r2SCAN+rVV10 run on GeClF [P1] finished: E_form = -1.56 eV atom⁻¹